crystal; case; functional; remark; E(+1/0) − E_V(β-Ga2O3) [eV]; E(+1/-1) − E_V(β-Ga2O3) [eV]
interstitial H near the β-Ga2O3(-201)/a-Al2O3 interface; 4.7 Å from interface 1 in a-Al2O3, bonded to 1 O for q = +1 and to 2 Al for q = -1; DFT-r2SCAN; "one site in one model; one charge is only metastable; its depth differs with its charge; the same calculation in HSE06 missed its lab check"; 5.73; 4.20